| Crystal | Symmetry | Case | Method | Remark | Electron effective mass [m_e] |
|---|---|---|---|---|---|
| TlLiNiF₄ | I4mm | - | LDA+U | doubtful | 2.01 |
| CsNaTa₂O₆ | P4/mmm | - | LAK | doubtful | 0.47 |
| InAlN₂ | P-6m2 | 4 GPa | DFT-r2SCAN | - | 0.17 |
| Hf₃ZrSe₈ | - | ultrathin sheet, uniaxial ε = +6% along the shortest lattice translation | DFT-r2SCAN | - | 0.38 |